Calculated properties

At the HSE06 level, YTiNO2 in I212121 shows a calculated band gap of 2.51 eV.
According to r²SCAN, Sc2RuP in Amm2 has an E_f of -1.03 eV/atom.
At the AM05 level, SrSbAsO6 in P312 shows a calculated Eg^dir of 3.219 eV.
According to HSE06, Zn4SeS2Te in Cm (+3.6% uniaxial strain along [100]) has a maximum first-shell Se–neighbour separation r_max of 2.559 Å and a mean lateral strain ε_lat of -1.046 %.
At the r²SCAN level, BaCdAu2Zn in F222 (remark: without LO-TO splitting) shows a top zone-centre optical mode of 130 cm-1.
According to SevenNet-0 (machine-learned potential), CrRh2 in Cmcm (remark: doubtful: it relaxed to a cell whose proportions differ from the given one's by over 8%) has a polycrystalline shear modulus in the Voigt-Reuss-Hill approximation of 28.13 GPa, an isotropic Young's modulus in the Voigt–Reuss–Hill (VRH) scheme of 81.13 GPa, a νH of 0.442, a longitudinal sound speed in the polycrystalline material of 5.057 km/s, a vt (polycrystal) of 1.627 km/s and an elastic-constant Debye temperature TD of 232.0 K.
According to HSE06, K2NaAgO2 in P-4m2 has a calculated band gap of 1.98 eV.
According to PET-OMAD-S (machine-learned potential), ZnAlSbS in R3m has a C44 of 26.59 GPa, a νH of 0.288, a longitudinal sound speed in the polycrystalline material of 4.651 km/s, a vt (polycrystal) of 2.539 km/s and an elastic-constant Debye temperature TD of 291.4 K.
At the r²SCAN level, BaMoAsO6 in P312 shows a lowest Γ-point phonon frequency excluding acoustic modes (imaginary reported as negative) of 89.42 cm-1.
According to PET-OMat-S (machine-learned potential), TiNiSi2 in P4/nmm has a lowest Γ-point phonon frequency excluding acoustic modes (imaginary reported as negative) of 149.7 cm-1.
At the r2SCAN+D3(BJ) level, ordered Mg0.5Hg0.5SiAs2 in I-4 shows an orientationally averaged effective hole mass (harmonic average) of 0.246 m₀.
According to v2-sregTM, MnNi3S4 in P-43m (-2.25% biaxial strain in the (110) plane, other dimensions held) has an average DOS within approximately ±0.2 eV of the Fermi level of 0.585 states/eV per atom.